First-principles data

Within r2SCAN+D3(BJ), MoHfTi2C4 (space group No. 12) (on the lattice of Ti2VMoC4) is found to have a near-Fermi-level density of states (DOS, window half-width ≈ 0.2 eV) of 0.288 states/eV per atom. cubic Laves phase Rh2Eu (-1.2% biaxial strain in the (001) plane) was studied in PBEsol+U, where its near-Fermi-level density of states (DOS, window half-width ≈ 0.2 eV) equals 1.380 states/eV per atom, its spin polarization near the Fermi level equals 46.33 % and its maximum spin magnetic moment on a single atom equals 6.689 Bohr magnetons.